First-principles data

In the lab, VO2 (P21/c) shows a work function of 4.81 eV. r²SCAN predicts that a (201) slab of paramontroseite vanadium dioxide has a workfunction of 5.8 eV.